Calculations on a Re atom occupying a Si lattice site (ReSi) in fluorite-type NiSi2 (1 of 32 replaced) with r2SCAN yield a length of lattice vector a of 5.388 angstrom, an average distance from the dopant site to its 4 nearest neighbors of 2.533 angstrom and a volume change per atom of 0.442 %.